Simulation summary

[scalar-relativistic r2SCAN] isolated neutral Y–Hg atom pair, spin treatment: unrestricted, state: lowest found: expectation value of S² at a separation of 2.4 Å = 3.76, expectation value of S² at a separation of 2.6 Å = 1.33, expectation value of S² at a separation of 2.8 Å = 1.31, expectation value of S² at a separation of 3 Å = 1.28
[scalar-relativistic r2SCAN] isolated neutral F–Mg atom pair, spin treatment: unrestricted, state: lowest found: expectation value of S² at a separation of 0.4 Å = 3.75, expectation value of S² at a separation of 0.45 Å = 0.78, expectation value of S² at a separation of 0.5 Å = 0.78, expectation value of S² at a separation of 0.6 Å = 0.77, expectation value of S² at a separation of 0.7 Å = 0.77, expectation value of S² at a separation of 0.8 Å = 0.76
[scalar-relativistic r2SCAN] isolated neutral V–As atom pair, spin treatment: unrestricted, state: lowest found: expectation value of S² at a separation of 2 Å = 2.47
[scalar-relativistic r2SCAN] an isolated pair of neutral Cl and Ag atoms, lowest electronic state found, spin-unrestricted: expectation value of S² at a separation of 0.6 Å = 0.00, expectation value of S² at a separation of 0.7 Å = 0.00, expectation value of S² at a separation of 0.8 Å = 0.00, expectation value of S² at a separation of 0.9 Å = 0.00, expectation value of S² at a separation of 1 Å = 0.00, expectation value of S² at a separation of 1.1 Å = 0.00